Simulation summary

With optB86b-vdW+SOC, we obtain for the (100) surface of Pu2Rh2In (P4/mbm) (3.7 Å film) a density of states within about 0.2 eV of the Fermi level of 2.926 states/eV per atom, a largest spin moment on one atom of 4.726 μB and a largest orbital moment on one atom, in size of 2.949 μB.